First-principles data

Co7Cu3 (Amm2) by optPBE-vdW -> net magnetization 1.09 μB per atom
Rb₂MnCu₂Te₄ (C2/m, No. 12) by PBEsol -> net magnetization 0.39 μB per atom
(11-20) MoMnGaC surface (P-3m1, No. 164), slab thickness = 5.9 Å by HSE12 -> net magnetization 0.90 μB per atom
Ti₂FeAl₃ (P6₃/mmc, No. 194) by LDA -> net magnetization 0.00 μB per atom
RhNi₄ (I4/m, No. 87) by r2SCAN+rVV10 -> net magnetization 0.79 μB per atom
Sc₃CoZn₂ (P4/mmm, No. 123) by PBEsol -> net magnetization 0.06 μB per atom
Ca4FeMnNiC5 (Cm) by r²SCAN -> net magnetization 0.41 μB per atom
(001) ScFe₄P₂ surface (P4₂/mnm, No. 136), slab thickness = 8.8 Å by HSE06 -> net magnetization 1.54 μB per atom
VSn3Se8 (P-3m1) by HSE06+D3(BJ) -> net magnetization 0.15 μB per atom
V3Cr3Ge2 (R32), (10-10) surface, 5.6 Å film by r²SCAN (remark: doubtful) -> net magnetization 0.52 μB per atom
(311) L12 Ni₃Fe surface, slab thickness = 6.3 Å by PBEsol -> net magnetization 1.22 μB per atom
(100) USbSe surface (P4/nmm, No. 129), slab thickness = 8.2 Å by r²SCAN -> net magnetization 0.97 μB per atom
RbNdO₂ (R-3m, No. 166) by MS-B86bl -> net magnetization 0.75 μB per atom
titanium trichloride, free-standing 2D crystal by HSE06 -> net magnetization 0.25 μB per atom
URuSn (P-62m, No. 189) by LDA -> net magnetization 0.41 μB per atom
(001) Ni₄ZnO₅ surface (Immm, No. 71), slab thickness = 21.9 Å by HSE06 (remark: not the ground state) -> net magnetization 0.80 μB per atom